Calculations on C on O's site next to Mg on Zr's site in monoclinic ZrO2 (P21/c) (charge +1, spin 1/2, on the O site with 3 Zr at a mean 2.09 Å, about C1 symmetry, nucleus: Mg with 4 O at 1.95 to 2.05 Å and 1 C at 2.10 Å, part of the defect, 2.1 Å from the atom with the most spin) with HSE06 (remark: this charge is never the stable one) yield a N↑ − N↓ in the atom's Voronoi cell of 0.078 electrons, a s-orbital spin population in the atom's PAW sphere of 0.018 electrons, a p-projected spin magnetization within the atom's PAW sphere of 0.017 electrons and an atomic d spin population ρd (PAW sphere) of 0.007 electrons.
Calculations on the reaction Ru(CH2CHCHCH2)(PhEt)* → Ru(cyclo[C(CH2CH2)CHCHCHCHCH])(CH2CHCHCH2)* + H* on Ru(10-15) precovered with 11.8 H per nm² (1.69 nm² cell, PhEt: ethylbenzene) with optB88-vdW//rev-vdW-DF2 (remark: the same calculation in rev-vdW-DF2 missed its lab check on clean surfaces' barriers; an adsorbate's ring lies on the surface, and has nearly left its metal) yield a reaction barrier measured from the adsorbed reactant of 1.24 eV.
With harmonic transition-state theory on RPBE//rev-vdW-DF2, we obtain for H transfer from adsorbed CH3OH to the surface, leaving adsorbed CH2OH, on Rh(111) already bearing 1.9 MeCp ligands per square nanometer (1.57 nm² of surface per periodic cell) (remark: any barrier to entering the layer is left out) a log10 γ (reaction probability per gas-phase collision with the surface, no blocking by the layer, 300 °C) of -11.2.
With r²SCAN, we obtain for an O atom (bonded to 2 Ga and 2 Zn; 3.12 Å from the defect) at an O vacancy holding two H (charge 0; as two H on metals; the missing O was bonded to 1 Ga and 2 Zn; nearest metals Ga at 1.8 Å, Zn at 2.0 Å, Zn at 2.1 Å, Zn at 2.8 Å and Zn at 3.7 Å) in non-crystalline Ga-Zn oxide of metal composition Ga:Zn = 1:1 (remark: such values missed their lab check; a learned potential made the glass) a ¹⁷O quadrupole coupling constant (C_Q) of -2.42 MHz and an asymmetry parameter η of the electric field gradient tensor of 0.79.
Calculations on the reaction Si-OH + HBr → Si-Br + H2O of one molecule with one Si-OH bond in amorphous SiO2 with one OH group to six Si (modelled as Si36O75H6) (at one 1.61 Å bond picked as typical, with the attacked Si bonded to 4 O, and the leaving O to 1 H and 1 Si at an angle of 125° to the bond) with r²SCAN+rVV10 (remark: barely checked against measurements; the glass is a bond-switching model; probably about 0.2 eV too low, to judge by coupled cluster on molecules; a higher saddle may lie on the way) yield a TS energy (relative to the isolated molecule and bare glass) of 1.05 eV and an E_act with respect to the molecule's most favorable state next to the bond of 1.41 eV.
Calculations on the Al_Ga-V_O associate in beta-Ga2O3 (No. 12) (mean bond lengths 2.00 Å to the 6 O neighbours of the Ga site and 1.87 Å to the 3 Ga neighbours of the O site, net magnetization 1 μB at charge +1 and 0 μB at charge 0, metastable configuration of charge +1) with HISS (remark: one charge is never the lowest (negative U); the pair isn't bound at some charges; from an extrapolated curve; such barriers missed their lab check, and real ones can be far lower) yield a classical electron capture barrier at charge +1 from the configuration coordinate diagram of 0.20 eV.
With RPBE on r²SCAN geometries, we obtain for Bi_N in hexagonal Ta5N6 (No. 193) (remark: not checked against measurements) a defect formation energy of dissolved Bi, chemical potentials set by bulk Bi and N2 of 7.76 eV.
Calculations on the reaction SH* → S* + H* (decomposition of an adsorbed fragment; the group's H moves to a surface As atom that is three or more bonds from its site, and its S atom bonds to a surface In atom that is two bonds from its site) at two bonded surface atoms (In-SH and As-H) on otherwise clean InAs(110) (1.57 nm² cell) with r²SCAN+rVV10 yield a H-As bond length of the newly formed bond in the product of 1.53 angstrom and a S-In bond length of the newly formed bond in the product of 2.55 angstrom.
With PBE0-D3(BJ)//ωB97X-D3(BJ), we obtain for the gas-phase abstraction Ir(ethylcyclopentadienyl)(CO)2 + NH2 → Ir(cyclo[C(CHCH3)CHCHCHCH])(CO)2 + NH3 (remark: the same calculation in ωB97M-V missed its lab check on transition metals' reaction enthalpies) a reaction enthalpy ΔHr (298 K) of -81.4 kJ/mol.
With LDA, we obtain for polar orthorhombic HfO2 (space group 29) with cation-site La at 6.25% and compensating O vacancies on 1.56% of the O sublattice ((111) film with εxx = εyy = +2% in the film plane, one Hf30La2O63 SQS supercell, all polar units switched together via the tetragonal phase) (remark: the same calculation in r2SCAN+rVV10 missed its lab check; the tetragonal structure is distorted; real films switch at far lower fields) an ideal coercive field from the steepest point of the switching energy profile, forward of 10.6 MV/cm and an intrinsic coercive field from the maximum slope of the switching path, backward of 7.9 MV/cm.
Calculations on the conversion of [Hf(C5H7O2)(OH)3(H2O)] to [Hf(C5H7O2)2(OH)2(H2O)] in water with uptake of C5H8O2 and release of H2O (ligand, in any protonation state: acetylacetonate) with ωB97M-V/SMD//B3LYP-D4 with 12 explicit outer waters (remark: not checked against measurements, and ωB97M-V/SMD's mean absolute error on binding constants is 2.5 log units) yield a decimal logarithm of the equilibrium constant K at 25 °C of 6.0 and a standard-state reaction Gibbs free energy (25 °C) of -34.2 kJ/mol.
With G0W0@ωB97X-D3(BJ)//ωB97X-D3(BJ), we obtain for gaseous RhO(OH)2 (name: dihydroxooxorhodium) (remark: not checked against measurements) a binding energy of occupied level 13, counted from the highest, with levels of like energy grouped of 17.5 eV, a binding energy of occupied level 14, counted from the highest, with levels of like energy grouped of 29.0 eV, a binding energy of occupied level 15, counted from the highest, with levels of like energy grouped of 30.1 eV and a binding energy of occupied level 16, counted from the highest, with levels of like energy grouped of 31.0 eV.